Calculated properties

## dried amorphous SiO2, with strained, exposed Si and 1.4 free OH per nm², C atom (in C2F3O2; bonded to 2 O and C) of reacted CF3COOH (split into C2F3O2 (on Si) and H (on O)), coverage 0.69 per nm²
HSE06 ΔSCF on r2SCAN+rVV10 geometries results
remark: its lab check passed, but had no case like this; one small patch, and a learned potential made the glass; the surface is metastable, as it has a lower form; other products may be lower; less sure, as electrons probably drifted into a level that the hole pulls down
C 1s core ionization energy (relative to the vacuum level of the surface with no adsorbate, calibrated using one experimental peak): 296.03 eV

## O-covered Mo(110) (0.50 ML, threefold sites, 2×1), C atom (bonded to 3 H and C; one of 2 alike) of intact adsorbed AlMe2(OiPr), coverage 0.89 per nm²
r2SCAN ΔSCF on r2SCAN+rVV10 geometries results
remark: its lab check passed, but had no case like this; at best metastable, as a reacted form is lower
C 1s core-level binding energy relative to EF (calibrated against one experimental peak): 284.48 eV